According to r2SCAN with independent particles and HSE06's gap, at 589 nm, KLiS2O7 (space group P1) (gap: HSE06, wavelength: 589, thickness: 500) has a real part of the refractive index at 589 nm (provided the direct gap exceeds the photon energy) of 1.51 and a Δn at 589 nm (for hν < direct E_g) of 0.010. According to r2SCAN+rVV10 with independent particles and HSE06's gap, at 589 nm, vacancy-ordered double perovskite Rb2HfBr6 (gap: HSE06, wavelength: 589, thickness: 500) has a real part of the refractive index at 589 nm (provided the direct gap exceeds the photon energy) of 1.93 and a Δn at 589 nm (for hν < direct E_g) of 0.000. According to r2SCAN+rVV10 with independent particles and G0W0's gap, at 589 nm, zincblende MgSe (space group F-43m) (gap: G0W0, wavelength: 589, thickness: 500) has a real part of the refractive index at 589 nm (provided the direct gap exceeds the photon energy) of 2.05 and a Δn at 589 nm (for hν < direct E_g) of 0.000. At the r2SCAN+rVV10 with independent particles and HSE06's gap, at 589 nm level, LuAlSe3 (space group Pnma) (gap: HSE06, wavelength: 589, thickness: 500) shows a real part of the refractive index at 589 nm (provided the direct gap exceeds the photon energy) of 2.48 and a Δn at 589 nm (for hν < direct E_g) of 0.094. According to r2SCAN+rVV10 with independent particles and HSE06's gap, at 589 nm, NaHS (space group P2_1/m) (gap: HSE06, wavelength: 589, thickness: 500) has a real part of the refractive index at 589 nm (provided the direct gap exceeds the photon energy) of 1.87 and a Δn at 589 nm (for hν < direct E_g) of 0.017. According to r2SCAN with independent particles and HSE06's gap, at 589 nm, Ba2LuNbO6 (space group C2/m) (gap: HSE06, wavelength: 589, thickness: 500) has a real part of the refractive index at 589 nm (provided the direct gap exceeds the photon energy) of 2.12 and a Δn at 589 nm (for hν < direct E_g) of 0.001. According to r2SCAN+rVV10 with independent particles and HSE06's gap, at 589 nm, Bi2O2(SeO3) (space group Cc) (gap: HSE06, wavelength: 589, thickness: 500) has a real part of the refractive index at 589 nm (provided the direct gap exceeds the photon energy) of 2.40 and a Δn at 589 nm (for hν < direct E_g) of 0.044. At the r2SCAN with independent particles and HSE06's gap, at 589 nm level, Cs2ScAlS4 (space group C2/c) (gap: HSE06, wavelength: 589, thickness: 500) shows a real part of the refractive index at 589 nm (provided the direct gap exceeds the photon energy) of 2.03 and a Δn at 589 nm (for hν < direct E_g) of 0.024.